Simulation summary

PBEsol predicts that the band of the Hf-Cl stretch of Cl bonded to Hf (the higher in wavenumber of 2 such; one mode per cell) at the reacting site after the step O-HfCl3* + MeOH → O-HfCl2(OMe)* + HCl (earlier: HfCl4 binds at O-H and loses Cl as HCl) on α-cristobalite SiO2(101) with 4.9 single silanols per nm² (1.6 nm² cell) (remark: the product may have lower forms) has a mean length of the bonds involved in the stretch of 2.334 Å.